{"compound": "TiW", "space_group": "Pm-3m", "method": "DFT-PBEsol", "remark": "doubtful", "ΔE_mix vs. Im3̄m W and Im3̄m Ti [meV per atom]": 23.14}